DFT results

Formula & Space group & Case & Theory & Result \\
\hline
RuCoSnAl & P4mm & +2% (001) biaxial strain, out-of-plane dimension fixed & r2SCAN & electronic density of states near the Fermi level (within about 0.2 eV) 0.313 states/eV per atom; spin polarization near the Fermi level 10.99 %; largest local magnetic moment (spin contribution) 0.923 μB \\
HfNiGeSi & Pm & +2.4% (001) biaxial strain & SCAN & electronic density of states near the Fermi level (within about 0.2 eV) 0.515 states/eV per atom \\